Calculated properties

Ru2PtAl3 (P4/mmm) / SevenNet-l3i5 (machine-learned potential) / lowest optical phonon frequency at Γ (imaginary shown as negative) 66.39 cm⁻¹
Se₃TeVW (C2/m) / r²SCAN+rVV10 / mean atomic volume 23 A^3/atom
OSn₂ (P4₂/mnm) / rMS-RPBEl / density of electronic states g(E) within roughly 0.2 eV on either side of the Fermi level 0.412 states/eV per atom
Ni₇V (Fm-3m), (001) biaxial strain, ε = +1% / MEAM (force field) / mean atomic volume 12 A^3/atom
Br₂NbSe (C2) / r²SCAN+rVV10 (remark: doubtful: it includes the strain energy of another functional's geometry) / ΔEf -1.0 eV/atom
KVBr6 (F-43m) / GGA-PBEsol / vL (polycrystal) 1.938 km/s / vt (polycrystal) 0.755 km/s / Debye temperature (elastic) 80.30 K
F₆FeZr (P4/mmm), P4/mmm-type order, 33% pairs of dissimilar atoms / GGA-PBEsol / mean atomic volume 17 A^3/atom
Cl₆W (R-3), under 4.5 GPa / HSE06+D3 / volume change -23.28 %